Simulation summary

| Crystal | Theory | Remark | Triplet → BS singlet spin-state energy ΔE [kJ mol⁻¹] |
|---|---|---|---|
| gaseous IrCl | ωB97M-V//PBE0-D3(BJ) | spin-orbit coupling is treated only roughly | 34.3 |
| gaseous CoCp(CO)(OH2) | ωB97M-V//PBE0-D3(BJ) | a ground state's spin is unsure | 37.1 |